Crystal & Symmetry & Case & Functional & Remark & Result \\
\hline
WO$_{2}$F$_{2}$(ads) → WO$_{2}$F(ads) + F(ads) on the W(110) surface & - & - & rev-vdW-DF2 & this method puts whole depositions too far uphill & ΔE$_{rxn}$ (species adsorbed separately) -0.12 eV \\
Si(CH$_{3}$)$_{3}$(a) → Si(CH$_{3}$)$_{2}$(a) + CH$_{3}$(a) on the nickel (111) surface & - & - & rev-vdW-DF2 & this method missed its lab check & E$_{TS}$ − E$_{IS}$, with the adsorbed reactant as initial state 0.32 eV \\
free-standing GeO$_{2}$(110) thin film (rutile, P42/mnm, 4 cation layers) & - & 2×1 cell, with 1 H2O taken up on each face per 36 Å² cell & one-shot HSE06 on r2SCAN+rVV10 orbitals and geometries & the same calculation in r2SCAN+rVV10 missed its lab check & surface energy σ (mean of both faces, relative to the crystal and free H2O at 0 K) 0.5 J m⁻²; average adsorption energy E$_{ads}$ per H$_{2}$O molecule, referenced to the clean slab (negative if favourable) -1.234 eV \\
4H-SiC & P63mc & Al on Si's site, 4H polytype, charge 0, spin 1/2, on the hexagonal site of Si, about C1 symmetry, nucleus: C with 4 Si at 1.89 to 1.90 Å, 6.07 Å from the atom with the most spin & HSE & the cell is far too small for this state; sensitive to the k-mesh; rough, as it's sensitive to the k-mesh & isotropic ¹³C hyperfine coupling constant 3.72 MHz; dipolar ¹³C hyperfine coupling constant T (A∥ = a$_{iso}$ + 2T) 5.53 MHz \\
pair of Mo(110) electrodes separated by amorphous Al$_{2}$O$_{3}$ & - & model's 2 Mo atoms bonded to nine Mo and one O in the electrode in a stack & PBEsol on r2SCAN geometries & atoms' shifts narrowly missed their lab check; one small model of the interface; the stack has a lower, rebuilt form & mean initial-state Mo 3d binding energy shift relative to the electrode-interior average 0.13 eV; lower end of the range of initial-state Mo 3d XPS shifts relative to the mean line within the electrode 0.00 eV; maximum initial-state Mo 3d core-level shift relative to the mean line inside the electrode 0.27 eV \\
gaseous ZnCl2(NMe3) & - & name: dichloro(trimethylamine)zinc & ωB97X-D3(BJ) & - & net Hirshfeld charge on the Zn atom 0.46 e; Hirshfeld charge on each Cl atom -0.35 e; Hirshfeld charge on the trimethylamine ligand 0.24 e \\
*RhCl$_{2}$ + *H → *RhCl + *HCl on Rh(111) & - & - & harmonic transition-state theory on optB88-vdW//rev-vdW-DF2 & the same calculation in rev-vdW-DF2 missed its lab check on barriers; only an estimate, as no saddle converged & log10 of the forward rate coefficient in s⁻¹ per surface site at 200 °C, for unit coverages of the reactants -3.4; log10 of the forward rate coefficient in s⁻¹ per surface site at 300 °C, for unit coverages of the reactants -0.3; log10 of the forward rate coefficient in s⁻¹ per surface site at 400 °C, for unit coverages of the reactants 1.9; common logarithm of the rate constant of the back reaction in s⁻¹ per site, at 300 °C and unit coverages 12.1 \\
amorphous ternary oxide containing indium and zinc in a mole ratio of 1 to 1 & - & O atom (bonded to 1 In and 3 Zn; 2.62 Å from the defect) at an O vacancy holding two H (charge +2; as one H on metal and a hydroxyl; the missing O was bonded to 3 In and 1 Zn; nearest metals Zn at 1.9 Å, In at 2.2 Å, In at 2.2 Å, In at 2.7 Å and Zn at 3.3 Å) & HSE06 on r2SCAN geometries & such values missed their lab check; a learned potential made the glass; the structure isn't a minimum in HSE06 & nuclear quadrupole coupling constant C_Q of ¹⁷O -2.43 MHz \\